When one impact of a neutral 5 eV O atom on adsorbate-free monoclinic HfO2(-111) (θ = 0° from the surface normal, impact parameter b = 0.80 Å (O, depth 1.2 Å) and 1.59 Å (Hf, depth 1.2 Å), T_slab = 0 K, depth = 0 at the topmost host atom, negative above) is calculated with r²SCAN molecular dynamics (remark: one trajectory, not a mean), the projectile depth position (t = 1.2 fs) is -2.56 Å, the projectile depth position (t = 9.2 fs) is -1.93 Å, the projectile depth position (t = 17.1 fs) is -1.30 Å, the projectile depth position (t = 24.8 fs) is -0.67 Å, the projectile depth position (t = 32.8 fs) is -0.04 Å and the projectile depth position (t = 40.7 fs) is 0.46 Å.

When the reaction O-SiH3* + H → O-SiH2* + H2 (hydrogen abstraction by a radical; following O-H* + SiH3(NiPr2) → O-SiH3* + HNiPr2; the grafted Si is bonded to one O of the surface) on OH-terminated α-cristobalite SiO2(101) with 4.9 OH nm⁻² as single silanols (1.63 nm² supercell) is calculated with HSE06-D3(BJ)//r²SCAN+rVV10 (remark: not checked against measurements; no other adsorption site was searched), the E_ads before reaction (negative = bound) is -0.04 eV.

When an O atom (bonded to 2 Al and 2 Ru of the surface; one of 2 alike) of reacted O2 (split into 2 × O (on Al and Ru)) on bare RuAl(110) surface (adsorption density 1.00 nm⁻²) is calculated with PBEsol ΔSCF on r²SCAN+rVV10 geometries (remark: not checked against measurements; other products may be lower), the XPS chemical shift of O 1s vs. O bonded to 2 H in H2O(g) (adsorbate-free surface work function added) is -5.15 eV.

We ran scalar-relativistic r²SCAN on an isolated neutral V–Hg atom pair (putative electronic ground state) and found that its energy difference ΔE between the second-lowest and lowest electronic configurations found at a separation of 0.8 Å is 0.71 eV, its energy difference ΔE between the second-lowest and lowest electronic configurations found at a separation of 0.9 Å is 0.37 eV, its energy difference ΔE between the second-lowest and lowest electronic configurations found at a separation of 1 Å is 0.34 eV, its energy difference ΔE between the second-lowest and lowest electronic configurations found at a separation of 1.1 Å is 0.11 eV, its energy difference ΔE between the second-lowest and lowest electronic configurations found at a separation of 1.2 Å is 0.20 eV and its energy difference ΔE between the second-lowest and lowest electronic configurations found at a separation of 1.3 Å is 0.63 eV.

We ran ωB97M-V/SMD//B3LYP-D4 on the wet-etch step in which aqueous OH⁻ cleaves the SiC or SiCO model cluster Si(OH)3-C(SiH3)3 at the Si-C bond (3 additional explicit water molecules, 1 M etchant, associative mechanism) (remark: this method missed its lab check) and found that its in vacuo electronic energy contribution to the free energy of activation at 25 °C is 42.1 kJ mol⁻¹, its implicit-solvent correction to the activation free energy at 25 °C is 20.9 kJ mol⁻¹, its zero-point energy contribution to the Gibbs free energy of activation at 25 °C is 0.1 kJ mol⁻¹, its thermal enthalpy component of the free energy barrier at 25 °C is -0.6 kJ mol⁻¹ and its entropic contribution (−TΔS‡) to the Gibbs free energy of activation at 25 °C is 0.9 kJ mol⁻¹.

We ran DFT-PBEsol on the [010]-oriented step edge on the aluminum-terminated (100) face of NiAl (nickel monoaluminide) (Pm-3m) (mean over 9-coordinate Al atoms (2.98 Å bond cutoff), (401) vicinal model, 11.4 Å terrace width, non-reconstructed one-layer step, energetically preferred edge termination in PBEsol halfway between the chemical potential limits, 8-coordinate Al as its lowest-coordinated atom, aluminum deficiency of 0.5 atoms per edge repeat referenced to crystal and terraces) and found that its z − z_bulk (z along the outward normal of the vicinal surface) is -0.03 Å and its mean signed deviation of bond lengths from their bulk values is -1.0 %.

We ran DFT-r2SCAN on Lu2MgGe2 (P4/mbm) and found that its unit-cell edge length a is 7.100 Å and its unit cell dimension c is 4.138 Å.

We ran CCSD(T)//PBE0-D3(BJ) on the gas-phase reaction SbCl3(C2H4) → SbCl3 + C2H4 (remark: not checked against measurements; a ligand is only loosely held) and found that its BDE at 298 K is 13.7 kJ mol⁻¹.

We ran ωB97M-V//r²SCAN+rVV10 on the Mo(CO)6/monoclinic ZrO2(-111) adsorption system, bare surface (non-dissociative adsorption, θ = 0.75 nm⁻²) (remark: not checked against measurements) and found that its adsorption energy, defined as E(adsorbate/surface) − E(surface) − E(free adsorbate) is -1.27 eV.

We ran DFT-r2SCAN on a Ga atom (bonded to 4 O; 3.18 Å from the defect) at interstitial H (charge -1; as a hydroxyl; nearest metals In at 2.6 Å, In at 2.7 Å, Ga at 2.9 Å, Ga at 3.0 Å and Ga at 3.2 Å) in amorphous In-Ga oxide (In:Ga = 1:2) (remark: not checked against measurements; a learned potential made the glass; metals trap two of the electrons, and in HSE06 such forms are almost never as stable as charge +1; includes a lasting rearrangement of the glass; without the cell's charged background, about 0.2 eV higher per unit of positive charge; with the core hole its sign may differ) and found that its Ga 1s XPS binding energy shift (initial-state approximation) referenced to the mean of all Ga sites in the defect-free film is -0.47 eV and its initial-state ΔBE(Ga 1s) vs. the same atom without the defect is -0.17 eV.

We ran transition-state theory on ωB97M-V//r²SCAN+rVV10 on the reaction Ge-H* + aniline → Ge-NHPh* + H2 on Si0.5Ge0.5(100)-(2×1), with one H on each dimer atom (1.22 nm² cell, gas at 10 Pa) (remark: r2SCAN+rVV10 missed its lab check on sticking probabilities; from a constrained structure, not a true saddle; one random arrangement of the alloy; with estimated vibrations) and found that its common logarithm of the net per-site reaction rate in s⁻¹ at 150 °C, competition from other reactions ignored is -23.0, its common logarithm of the net per-site reaction rate in s⁻¹ at 250 °C, competition from other reactions ignored is -18.7, its common logarithm of the net per-site reaction rate in s⁻¹ at 350 °C, competition from other reactions ignored is -15.8 and its common logarithm of the net per-site reaction rate in s⁻¹ at 450 °C, competition from other reactions ignored is -13.7.

When diffusion of interstitial P in NiSi (nickel monosilicide) (Pnma) (P on the Ni site with that atom kicked out in the ground state, along the fastest diffusion direction, [010]) is calculated with PBEsol + harmonic transition-state theory on rescaled r²SCAN geometries and vibrations (remark: not checked against measurements; one saddle of the network is mostly a move of host atoms, with an assumed prefactor; most of the impurity would be trapped at vacancies, so a measured diffusivity would be lower; reaching this path from the most stable site may cost more), the log₁₀[D(100 °C)/(m² s⁻¹)] is -25.8, the log₁₀[D(400 °C)/(m² s⁻¹)] is -17.4, the log₁₀[D(800 °C)/(m² s⁻¹)] is -13.5, the diffusion activation energy Q (from the slope of the Arrhenius plot at 400 °C) is 1.40 eV and the log₁₀ of the diffusivity prefactor in m²/s at 400 °C is -6.9.

We ran r²SCAN+rVV10 on zb-GaN:Yb with Yb on 8.33% of cation sites (unstressed, disorder represented by a single Ga44Yb4N48 quasirandom cell) (remark: not checked against measurements) and found that its energy relative to the wurtzite phase is 24.7 meV per formula unit.

When the transition state of the gas-phase reaction HfCp2Cl2 + HOSiH2OSiH2OH → Hf(OSiH2OSiH2OH)CpCl2 + CpH (singlet path; second reactant: a molecular model of a pair of neighbouring silanols; surface modeled: silica) is calculated with ωB97X-D3(BJ), the bond-forming H···C distance is 1.37 Å and the Mayer bond index for the forming H-C bond is 0.50.

We ran RPBE on r²SCAN+rVV10 geometries on a zero-bias MIM junction of FE Hf0.5Zr0.5O2(111) (Pca2_1) with Ru(0001) on both sides (6 cation planes thick, ordered alloy, hcp Ru strained to fit the film, abrupt single-domain model, polarization counted from cubic fluorite, with Nb in place of all the outermost cations and 1/2 O added for each outermost cation at its top interface) (remark: not checked against measurements) and found that its shift in the average of the top and bottom electron barriers on switching the polarization from down to up is 0.11 eV and its areal energy difference ΔE/A (polarised up minus polarised down) is 0.09 J m⁻².

When the removal of one surface atom as WCl4(g) on initially clean W(110) after adsorption of 7.1 Cl atoms per nm² (0.85 nm² surface cell) is calculated with r²SCAN+rVV10 (remark: not checked against measurements; an upper bound), the ΔE_rem (minimum over sites found, any ligands supplied by the surface) is 9.55 eV.

When gaseous HfHCl2 (name: dichlorohydridohafnium) is calculated with ωB97X-D3(BJ), the ZPE is 0.183 eV.

We ran r²SCAN+rVV10 on the reaction Al-O + H2 → Al-H + H-O of one molecule with one Al-O bond in vitreous Al2O3 (for cleavage of one 1.83 Å bond chosen for its low transition- and final-state energies, with attack on Al bound to 5 O and the leaving O bridging 3 Al at 118° and 148° to the cleaved bond) (remark: barely checked against measurements; a learned potential made the glass; other bonds change too; probably about 0.2 eV too low, to judge by coupled cluster on molecules; the search is unsure in glasses with a metal; includes a lasting rearrangement of the glass) and found that its TS energy (relative to the isolated molecule and bare glass) is 0.54 eV.

When the gas-phase dissociative electron attachment e⁻ + Mo(O)EtCl → Mo(O)Et⁻ + Cl is calculated with PBE0-D3(BJ)//ωB97X-D3(BJ) (remark: not checked against measurements; a ground state's spin is unsure), the thermodynamic threshold (T = 0 K) is 3.71 eV.

When the (100) surface of RuSi (Pm-3m) (17.5 Å slab, with a stepped cut in a cell of 4.12 × 4.12 Å) is calculated with DFT-r2SCAN (remark: r2SCAN probably overstates the clean faces' magnetism), the workfunction is 4.7 eV.

When SiHBr(ads) on TiSi(210) (Si-term., b < c < a) is calculated with rev-vdW-DF2, the net atoms-in-molecules (AIM) charge of the adsorbate is -0.63 e, the adsorption-induced work function change at a coverage of one adsorbate per 0.97 nm² is 0.16 eV and the maximum harmonic vibrational wavenumber of the adsorbate is 1639 cm-1.

We ran harmonic transition-state theory on r²SCAN+rVV10//rev-vdW-DF2 on the reaction Ir(CH2CHCHCH2)(Cp)* → Ir(Cp)* + CH2CHCHCH2* on Ir(111) (remark: the same calculation in rev-vdW-DF2 missed its lab check on barriers; only an estimate, as no saddle converged) and found that its log₁₀ of the forward rate constant kf (s⁻¹) at 200 °C is 9.0, its log₁₀ of the forward rate constant kf (s⁻¹) at 300 °C is 9.6, its log₁₀ of the forward rate constant kf (s⁻¹) at 400 °C is 10.0, its log10 kb (s⁻¹ per site, unit coverages) at 300 °C is -20.3 and its log10 of the reactive sticking probability at 300 °C is 0.0.

We ran ωB97X-D3(BJ) on the transition state for MoCl5 + SiH(OSiH3)3 → Mo(Si(OSiH3)3)Cl4 + HCl in the gas phase (doublet path; second reactant: a molecular model of a hydride; surface modeled: silica) (remark: another of the model's groups binds in the highest saddle, which may lie too low) and found that its Mo-Cl distance (breaking bond) is 2.66 Å, its bond order (Mayer) of the Mo–Cl bond undergoing cleavage is 0.61, its H-Si distance (breaking bond) is 1.82 Å, its bond order (Mayer) of the H–Si bond undergoing cleavage is 0.25, its bond-forming Mo···Si distance is 2.65 Å and its Mayer bond index for the forming Mo-Si bond is 0.62.

We ran DFT-HSE06 on a Li-on-Si substitution (Li_{Si}) in alpha-silicon nitride (P31c) (Wyckoff position 6c, coordinated by 4 N at an average distance of 1.74 Å) (remark: this charge state isn't settled) and found that its dNN(Li–N) at q = -3 is 1.88 Å and its off-center distance of the Li dopant, charge state -3 is 0.05 Å.